Computed values

TaWCr2C4 (C2/m) / PET-OMat-S (machine-learned potential) / average volume per atom 9.9 A^3/atom
GaBN2 (P-4m2), +2% uniaxial deformation along [110] / PET-MAD-S 1.6+D3(BJ) (machine-learned potential) / average volume per atom 8.4 A^3/atom